Computed values

With r²SCAN+D3(BJ), we obtain for AlTe (space group R3m) (at 2 GPa) (remark: without LO-TO splitting) a highest zone-center phonon frequency of 457 cm-1.
Calculations on Cu₈NiCo₃ (space group P3̄m1) with EAM (force field) (remark: without LO-TO splitting) yield a highest zone-center phonon frequency of 293 cm-1.
Calculations on CuSi2P3 (space group Imm2) (at 12 GPa) with DFT (PBEsol) (remark: without LO-TO splitting) yield a highest zone-center phonon frequency of 581 cm-1.
With DFT (PBEsol), we obtain for W₂Ru₂CN (space group I4̄m2) (remark: without LO-TO splitting) a highest zone-center phonon frequency of 746 cm-1.
Calculations on Ga4N3Sb (space group P3m1) (on the lattice of Ga4N3As) with GFN1-xTB (tight binding) (remark: without LO-TO splitting) yield a highest zone-center phonon frequency of 475 cm-1.
Calculations on SrRuSn3 (space group I4mm) with DFT (PBEsol) (remark: without LO-TO splitting) yield a highest zone-center phonon frequency of 237 cm-1.
Calculations on Ga7P4Sb3 (space group R3m) with PET-OMAD-S (machine-learned potential) (remark: without LO-TO splitting) yield a highest zone-center phonon frequency of 355 cm-1.
With hybrid DFT (HSE06), we obtain for Nb₅TaS₆ (space group P3̄1m) (+2% biaxial strain in the (0001) plane) (remark: without LO-TO splitting) a highest zone-center phonon frequency of 385 cm-1.
With PET-OMAD-S (machine-learned potential), we obtain for Al₂GaSb₃ (space group C222₁) (remark: without LO-TO splitting) a highest zone-center phonon frequency of 328 cm-1.
With DFT (PBEsol), we obtain for MoNbVP₃ (space group R3) (-0.8% biaxial strain in the (0001) plane) (remark: without LO-TO splitting) a highest zone-center phonon frequency of 422 cm-1.
Calculations on Al₂Se₂Te (space group Immm) with HISS (remark: without LO-TO splitting) yield a highest zone-center phonon frequency of 345 cm-1.
Calculations on CrTa₄ (space group R3̄m) (on the lattice of V4Cr) with MACE-MPA-0 (machine-learned potential) (remark: without LO-TO splitting) yield a highest zone-center phonon frequency of 362 cm-1.
Calculations on Ga₄In₃PAs₆ (space group Cm) with PET-OMat-S (machine-learned potential) (remark: without LO-TO splitting) yield a highest zone-center phonon frequency of 321 cm-1.
Calculations on ordered In₀.₂Ga₀.₆Al₀.₂Sb (space group R3m) (+2% biaxial strain in the (0001) plane) with DFT (PBEsol) (remark: without LO-TO splitting) yield a highest zone-center phonon frequency of 309 cm-1.
With hybrid DFT (HSE06), we obtain for Al₂Na₅ (space group R3̄m) (remark: without LO-TO splitting) a highest zone-center phonon frequency of 294 cm-1.
With hybrid DFT (HSE06), we obtain for HfZr2Pd (space group P4/mmm) (remark: without LO-TO splitting) a highest zone-center phonon frequency of 178 cm-1.